Simulation summary

Task: estimate the r2SCAN result for Ga3Al2P3S3 [Pmm2] (remark: signs depend on the cell's orientation).
Answer: electronic contribution to the electro-optic coefficient r51 1.79 pm/V, electronic contribution to the electro-optic coefficient r13 1.74 pm/V, electronic contribution to the electro-optic coefficient r23 -1.86 pm/V, electronic contribution to the electro-optic coefficient r42 -1.74 pm/V and electronic contribution to the electro-optic coefficient r33 0.49 pm/V

Q: What does r2SCAN give for Ag2HgSiSeS3 [Cm] (remark: signs depend on the cell's orientation)?
A: The electronic contribution to the electro-optic coefficient r11 is -3.19 pm/V, the electronic contribution to the electro-optic coefficient r42 is 1.34 pm/V, the electronic contribution to the electro-optic coefficient r13 is -1.80 pm/V, the electronic contribution to the electro-optic coefficient r23 is 1.26 pm/V, the electronic contribution to the electro-optic coefficient r51 is -2.05 pm/V and the electronic contribution to the electro-optic coefficient r31 is -2.48 pm/V.